Calculated properties

With TASK, we obtain for N-decorated O vacancy near the interface of amorphous Al2O3 on amorphous InGaZn4O7 (d_int = 1.9 Å (in a-Al2O3, from interface #1)) (remark: one site in one model; a metastable level in HSE06; the glass itself may hold the carrier; the defect moves or rebonds away from this site; includes a wider rearrangement of the stack; its depth differs with its charge; the same calculation in HSE06 missed its lab check) a (+2/+1) charge transition level above the a-InGaZn4O7 VBM of 0.62 eV.
With harmonic transition-state theory on optB88-vdW//rev-vdW-DF2, we obtain for CH3OH* → CH3O* + H* on Mo(321) precovered with 3.0 (CH3)3CN/nm² (cell cross-section 1.67 nm^2) (remark: the same calculation in rev-vdW-DF2 missed its lab check on clean surfaces' barriers; the layer has a lower arrangement that the search missed; the search may have missed a lower arrangement of the layer; any barrier to entering the layer is left out) a log10 of the probability of reaction per impinging gas molecule at 300 °C, provided the layer does not block it of 0.0.
Calculations on the formation of RhH(Me-amd)(OH)(CO)2 from Rh(Me-amd)(CO)2 and H2O by gas-phase oxidative addition (Me-amd: N,N'-dimethylacetamidinate) with transition-state theory with Eckart tunneling on PW6B95-D3(BJ)//ωB97X-D3(BJ) (remark: the same calculation in ωB97M-V missed its lab check on rates; may be far slower at low pressure) yield a base-10 logarithm of the limiting high-pressure rate constant k_∞ in cm³ molecule⁻¹ s⁻¹ at 100 °C of -39.0, a base-10 logarithm of the limiting high-pressure rate constant k_∞ in cm³ molecule⁻¹ s⁻¹ at 200 °C of -33.7, a base-10 logarithm of the limiting high-pressure rate constant k_∞ in cm³ molecule⁻¹ s⁻¹ at 300 °C of -30.1 and a base-10 logarithm of the limiting high-pressure rate constant k_∞ in cm³ molecule⁻¹ s⁻¹ at 400 °C of -27.6.
With HSE06 on r²SCAN geometries, we obtain for a Zn atom (bonded to 4 O; 2.95 Å from the defect) at interstitial H (charge -1; as H on metal; nearest metals Zn at 1.6 Å, Zn at 1.8 Å, Zn at 3.0 Å, Zn at 3.6 Å and Ga at 3.7 Å) in amorphous indium gallium zinc oxide with an atomic ratio of In:Ga:Zn = 3:1:2 (remark: such values missed their lab check; a learned potential made the glass; usually not the lowest form at this charge; includes a lasting rearrangement of the glass) a C_Q (e²qQ/h) of ⁶⁷Zn of -28.1 MHz.
Calculations on a Sb atom occupying a Ga lattice site (Sb(Ga)) in 3C-gallium monophosphide (total magnetic moment 0 μB for q = +2 and 1 μB for q = +1) with DD-r²SCAN yield a charge-state transition level (+2/+1) referenced to the VBM of 1.04 eV and a charge-state transition level (+2/+1) under the CBM of 1.32 eV.
Calculations on an O atom (bonded to 1 Ga and 2 Zn; 3.73 Å from the defect) at an O vacancy (charge 0; the missing O was bonded to 2 Ga and 1 Zn; nearest metals Ga at 1.6 Å, Zn at 1.8 Å, Ga at 2.3 Å, Ga at 2.5 Å and Zn at 3.4 Å) in amorphous Ga-Zn oxide (Ga:Zn = 2:1) with r2SCAN meta-GGA (remark: not checked against measurements; a learned potential made the glass; with the core hole its sign may differ) yield an initial-state O 1s core-level binding energy shift relative to the O average in the defect-free film of -0.04 eV and an initial-state chemical shift of the O 1s XPS binding energy from the same atom's defect-free value of 0.03 eV.
With rev-vdW-DF2, we obtain for Si2H6 adsorbed on Si-terminated TaSi2(10-12) precovered with 15.7 F per nm² (1.53 nm² cell) (remark: this method missed its lab check on clean surfaces; the surface itself rearranges; the layer rearranges into a lower form than its reference; it may split as it lands; an adsorbate has partly split; the layer has a lower arrangement that the search missed; the search may have missed a lower arrangement of the layer; may include a further rebuilding of the surface; it binds differently on the clean surface) an adsorption energy penalty vs. the clean surface (positive = weaker binding) of 0.99 eV.
With r2SCAN meta-GGA, we obtain for an O atom (bonded to 2 In and 1 Ga; 3.76 Å from the defect) at interstitial H (charge +1; as a hydroxyl; nearest metals Ga at 2.7 Å, In at 2.7 Å, In at 2.8 Å, In at 2.9 Å and In at 3.0 Å) in amorphous indium gallium zinc oxide with an atomic ratio of In:Ga:Zn = 4:1:1 (remark: such values missed their lab check; a learned potential made the glass; includes a lasting rearrangement of the glass) a ¹⁷O C_Q of 3.82 MHz and a quadrupolar asymmetry of 0.52.
Calculations on Be on Ga's site next to Si on Ga's site in β-Ga2O3 in C2/m (charge +1, spin 1/2, on the Ga site with 4 O at a mean 1.84 Å and the Ga site with 4 O at a mean 1.84 Å, about Cs symmetry, nucleus: Ga with 4 O at 1.83 to 1.89 Å, 4.37 Å from the atom with the most spin) with HSE06 hybrid DFT (remark: the isotropic part lacks core polarization) yield a gallium-69 contact hyperfine constant of -2.81 MHz and a Ga-69 dipolar hyperfine constant A_dip (A∥ = A_iso + 2A_dip) of 0.20 MHz.
With DFT (PBEsol), we obtain for lithium and hafnium co-doped GaN, hexagonal BN-like polymorph with planarity enforced, 4.17% and 8.33% of cation sites respectively (zero pressure, one Ga42Hf4Li2N48 SQS) (remark: not checked against measurements) an a of 3.350 angstrom and a unit-cell parameter c of 4.679 angstrom.
With transition-state theory on RPBE with r²SCAN+rVV10's prefactor, we obtain for a single Co adatom on Cu(111) with Pd in a quarter of its top layer (remark: not checked against measurements; the added element's arrangement is assumed; only a scale, as the barrier is under 3 kT) a rate constant k_hop(250 °C) per path, easiest direction of 1.8e+11 s⁻¹ and a rate constant k_hop(400 °C) per path, easiest direction of 2.9e+11 s⁻¹.
Calculations on substitutional W on Si sites at the (114)[1-10] symmetric tilt grain boundary of C11b-WSi2 (in place of an silicon atom 1.9 Å from the boundary plane, one antisite atom per 0.82 nm²) with r2SCAN meta-GGA (remark: not checked against measurements) yield an energy change on moving the solute from a substitutional site in bulk WSi2 to the segregation site of -1.38 eV.